First-principles data

Q: What does LDA+SOC give for orthorhombic intermetallic NbNi₂ (space group No. 71) (+2.4% (001) biaxial strain)?
A: The density of states within about 0.2 eV of the Fermi level is 0.745 states/eV per atom and the mean Fermi velocity is 3.497 10⁵ m/s.

Q: What does MACE-MPA-0 (machine-learned potential) give for BaAcGaO4 (space group I4mm)?
A: The shear modulus (Hill average) is 55.99 GPa, the Young's modulus (Hill average) is 145.1 GPa, the elastic constant C11 is 179.8 GPa, the elastic constant C12 is 73.22 GPa, the elastic constant C13 is 94.47 GPa and the elastic constant C33 is 186.6 GPa.

Q: What does DFT-r2SCAN give for orthorhombic ordered Sn₁.₅Si₁.₅Pb (space group No. 38) (pressure: 1 GPa)?
A: The volume is 29.8 Å³ per atom.

Task: estimate the DFT-PBEsol result for tetragonal intermetallic Sr₂Au (space group No. 139).
Answer: elastic constant C33 36.92 GPa, elastic constant C44 11.92 GPa, Drude plasma energy (mean over directions) 4.340 eV, Drude plasma energy (in the basal plane) 4.283 eV, Drude plasma energy (along c) 4.452 eV and resistivity times mean free path, ρλ (mean over directions) 15.24 10⁻¹⁶ Ω m²

Task: estimate the DFT-PBEsol result for orthorhombic copper chromium oxide CuCrO₂ (space group No. 63) (pressure: 1.5 GPa).
Answer: longest distance from O to its first shell of neighbours 1.966 Å and change in volume -1.063 %

Q: What does DFT-r2SCAN give for MgHgSn2As3P (space group P1) (+0.75% biaxial strain in the (001) plane)?
A: The energy relative to the unstrained cell is 0.680 meV/atom and the mean in-plane stress, positive in tension is 0.526 GPa.

Q: What does PET-MAD-S 1.6 (machine-learned potential) give for tetragonal intermetallic V₄Pd (space group No. 139)?
A: The volume is 13.6 Å³ per atom.

Task: estimate the DFT-HSE06 result for TaPd (space group P4/nmm) (+1.6% uniaxial strain along [100], other dimensions held).
Answer: density of states within about 0.2 eV of the Fermi level 0.368 states/eV per atom, mean Fermi velocity 5.962 10⁵ m/s, energy relative to the unstrained cell 3.982 meV/atom and uniaxial stress, positive in tension 4.721 GPa

Q: What does rVV10 give for trigonal calcium aluminum selenide Ca₂Al₂Se₅ (space group No. 164) (+0.5% (0001) biaxial strain) (remark: without LO-TO splitting)?
A: The highest zone-center phonon is 442 cm⁻¹.

Q: What does DFT-HSE06 give for hexagonal Ta₄AuSiC₂ (space group No. 187)?
A: The density of states within about 0.2 eV of the Fermi level is 0.302 states/eV per atom.

Task: estimate the DFT-PBEsol result for cubic intermetallic RuCuZn₂ (space group No. 225).
Answer: phonon-limited resistivity at 300 K 6.0 μΩ cm

Task: estimate the MACE-MPA-0 (machine-learned potential) result for Ca2LaNbO6 (space group R3).
Answer: shear modulus (Hill average) 46.44 GPa, Young's modulus (Hill average) 122.1 GPa, elastic constant C11 195.3 GPa, elastic constant C12 92.96 GPa, elastic constant C13 70.82 GPa and elastic constant C33 146.4 GPa

Q: What does HISS give for trigonal Hf₂Zr₂CN₃ (space group No. 156)?
A: The density of states within about 0.2 eV of the Fermi level is 0.191 states/eV per atom.

Task: estimate the rVV10 result for triclinic NiSe₆IBr (space group No. 1).
Answer: formation energy -0.16 eV per atom

Q: What does revTPSS give for trigonal Pb₃S₂Se (space group No. 164) (remark: doubtful)?
A: The electron effective mass is 0.13 electron masses.

Task: estimate the r2SCAN+D3(BJ) result for monoclinic WTa₂S₂Se₄ (space group No. 8).
Answer: volume 20.7 Å³ per atom

Q: What does DFT-r2SCAN give for tetragonal titanium tantalum tungsten nitride Ti₂TaWN₄ (space group No. 139)?
A: The volume is 9.9 Å³ per atom.

Task: estimate the DFT-r2SCAN result for rhombohedral Na₂ScO₆Br (space group No. 148) (in the Na₂ScO₆I lattice).
Answer: lowest optical phonon at the zone centre (negative if imaginary) 70.40 cm⁻¹

Q: What does DFT (LDA) give for cubic intermetallic Zn₇Rh (space group No. 225)?
A: The theoretical band gap is 0.00 eV.

Q: What does r2SCAN+rVV10 give for trigonal CaClI (space group No. 156)?
A: The volume is 33.4 Å³ per atom.

Q: What does HISS give for cubic nickel aluminum germanide NiAlGe (space group No. 216)?
A: The density of states within about 0.2 eV of the Fermi level is 0.257 states/eV per atom and the mean Fermi velocity is 11.82 10⁵ m/s.

Task: estimate the WC result for monoclinic tin cadmium sulfide Sn₅CdS₆ (space group No. 12).
Answer: theoretical band gap 0.19 eV

Q: What does r2SCAN+D3(BJ) give for monoclinic ScBi₂SbSe₂Te₄ (space group No. 6)?
A: The density is 6.598 g/cm³, the mean distance to the nearest neighbour is 2.856 Å, the lattice constant a is 7.408 Å, the lattice constant b is 4.182 Å, the lattice constant c is 10.49 Å and the β of the conventional cell is 104.1 °.

Task: estimate the DFT-r2SCAN result for orthorhombic intermetallic WRh₂Cu (space group No. 47).
Answer: volume 13.7 Å³ per atom